Computed values

Within ωB97M-V//r2SCAN+rVV10, the reaction In* + 3 F* + PEt3(g) → In vacancy + InF3(PEt3)(g) at a top In atom (originally bonded to 6 F) on (01-12) InF3 (1.17 nm² cell) (remark: not checked against measurements) is found to have an overall ΔE per removed atom of 3.06 eV.
Within ωB97M-V//ωB97X-D3(BJ), the gas-phase oxygen transfer Ir(C2H4)(acac) + N2O → IrO(C2H4)(acac) + N2 (acac: acetylacetonate) (remark: this method missed its lab check on transition metals' reaction enthalpies; strong spin-orbit coupling is left out) is found to have an enthalpy change from reactants to products at 298 K of -272.0 kJ mol⁻¹, a Gibbs free energy change for the reaction at 100 °C and 1 bar of -272.2 kJ mol⁻¹, a Gibbs free energy change for the reaction at 200 °C and 1 bar of -272.5 kJ mol⁻¹, a Gibbs free energy change for the reaction at 300 °C and 1 bar of -273.1 kJ mol⁻¹ and a Gibbs free energy change for the reaction at 400 °C and 1 bar of -273.7 kJ mol⁻¹.
Within HSE06 hybrid DFT, O interstitial near the amorphous HfO2/amorphous InGaZnO4 interface (0.7 Å into the amorphous InGaZnO4 from interface 2, bonded to 1 Hf + 1 In + 1 O at charge +1, bonded to 2 Hf + 1 In at charge -2) (remark: one site in one model; shallow levels aren't counted; the defect moves or rebonds away from this site) is found to have a lowest-formation-energy charge state with the Fermi level at the valence band edge of amorphous InGaZnO4 of 1 e and a thermodynamically stable charge state for EF at the a-InGaZnO4 CBM of -2 e.
Within BEEF-vdW on rev-vdW-DF2 geometries, an ordered monolayer of the silanetriol C12H28O3Si (O-H* + R-Si(OH)3 → O-Si(OH)2R* + H2O, R = dodecyl) on hydroxylated m-HfO2(-111) surface, 2.3 terminal OH groups and 2.3 bridging OH groups per nm² (remark: this kind of calculation missed its lab check; the silanes aren't cross-linked; at one density or more, protons moved, so the layer isn't quite the equation's product; at one density or more, includes a rearrangement of the surface) is found to have a grafting density σ with the lower energy per molecule (tested at 2.29 and 4.58) of 2.29 molecules/nm².
Zn on Si's site next to interstitial C in diamond cubic Si (space group Fd-3m) (net spin 0 μB at charge 0 and 1 μB at charge -1, in a metastable form at charge -1) was studied in HISS (remark: it has rearranged away from the named sites; the same atoms are lower as another defect; one charge would lose its carrier to a band; this method missed its lab check), where its trap level Et − Ev (0/-) equals 1.46 eV and its trap depth Ec − Et (0/-) equals -0.04 eV.
CHNC(CH3)NCH* dissociation to CHNC(CH3)NC* + H* on the RuAl(110) surface exposing both Al and Ru was studied in rev-vdW-DF2, where its stretched C-H bond length in the TS geometry (bond breaking) equals 1.32 angstrom, its imaginary frequency of the transition state (magnitude, rigid slab) equals 124 cm⁻¹, its total net Bader charge of the adsorbed species in the TS geometry equals -1.33 e and its zero-point vibrational energy correction to the forward reaction barrier equals -0.11 eV.
the reaction AlH(Cp)* → AlH* + (Cp)* on Al/Cu-terminated θ-CuAl2(101) was studied in harmonic transition-state theory on RPBE//rev-vdW-DF2 (remark: DFT didn't follow the whole path), where its log10 kf(200 °C) in s⁻¹ equals 1.8, its log10 kf(300 °C) in s⁻¹ equals 3.6, its log10 kf(400 °C) in s⁻¹ equals 4.8 and its log10 of the backward rate constant in site⁻¹ s⁻¹ at 300 °C and unit coverages equals 7.6.
Within HSE06 on r2SCAN geometries, an H atom (neighbours Ga at 1.55 Å (which has 3 O); nearest O at 2.54 and 2.73 Å) at an O vacancy holding one H (charge 0; as H on metal; the missing O was bonded to 2 Ga and 1 Zn; nearest metals Ga at 1.8 Å, Ga at 1.8 Å, Ga at 3.5 Å, Zn at 3.6 Å and Zn at 3.6 Å) in amorphous Ga-Zn mixed oxide with a molar Ga-to-Zn ratio of 1:1 (remark: a learned potential made the glass; this form is never the stable one in HSE06) is found to have an integrated s spin density within the atom's PAW sphere of 0.031 electrons.